First-principles data

Zr4SiGe3 [Pm] was studied in r2SCAN meta-GGA, where its mean distance from Si to its 9 nearest neighbours equals 2.753 Å and its mean distance from Ge to its 9 nearest neighbours equals 2.783 Å.